DFT results

- Ga vacancy near the HfO₂/GaAs(110) interface, interface 2 (lower GaAs (110) vs HfO₂), 5.0 Å into GaAs, site with 4 As bonds: r2SCAN (remark: one site in one model; a metastable level in HSE06; the defect moves or rebonds away from this site; the same calculation in HSE06 missed its lab check) defect transition level (+1/0) above EV of GaAs 0.51 eV